Calculations on V6FeSn [Pm-3, No. 200] with r2SCAN meta-GGA yield a magnetic moment of 0.00 μB per atom.

Calculations on Fr2NbAtBr5 [I4mm, No. 107] with r2SCAN+rVV10 yield a magnetic moment of 0.11 μB per atom.